Crystal; Symmetry; Case; Theory; Remark; Vacuum work function [eV]
monoclinic ordered Ga0.4Al0.6Sb(100) surface; C2; 4.8 Å thick; GGA-PBE; doubtful; 4.5